initially bare monoclinic WO3(001), after replacing 3.7 O per nm² by 2 F each, removal of one surface atom as WO2F2(g), 1.08 nm² cell; rev-vdW-DF2//r²SCAN+rVV10 (remark: not checked against measurements; a rebuilt layer, which a real surface needn't reach; an upper bound); removal energy (at the easiest site found, with any ligands taken from the surface): 3.51 eV